First-principles data

crystal	space group	system	functional	remark	result
W3MoSe4Te4	Pmm2	-	PET-MAD-S 1.6+D3(BJ) (machine-learned potential)	-	average volume per atom 23.4 Å3/atom
NiCu2	I4/mmm	-	GGA-PBEsol	doubtful	electronic DOS in a window of about ±0.2 eV centered on the Fermi energy 0.599 states/eV per atom
TaPO	P2_1/c	-	AM05	-	electronic DOS in a window of about ±0.4 eV centered on the Fermi energy 0.381 states/eV per atom
Bi2O2Te	I4/mmm	-	GGA-PBEsol	-	elastic stiffness c33 104.2 GPa; elastic stiffness c44 33.19 GPa
CrMoN2	P-3m1	-	GGA-PBE	doubtful	average volume per atom 9.1 Å3/atom
Ba2ZrRuO6	Fm-3m	-	SevenNet-0 (machine-learned potential)	-	average volume per atom 14.3 Å3/atom
HfS3	P2_1/m	-	r2SCAN+rVV10	-	average volume per atom 20.3 Å3/atom
In2PAs	P-4m2	at 1 GPa	GFN1-xTB (tight binding)	without LO-TO splitting	highest optical phonon frequency at Γ 336 cm^-1